Simulation summary

SnZr3Ba4O12 (P4/mmm, tetragonal) by rigid-ion Morse (force field) → lowest Γ-point phonon frequency excluding acoustic modes (imaginary reported as negative) 64.60 cm⁻¹